Calculated properties

crystal	space group	method	Ni spin moment magnitude (with SOC) [μ_B]	Pt spin moment magnitude (with SOC) [μ_B]
Pt7Ni2	#162	r²SCAN	1.21	0.15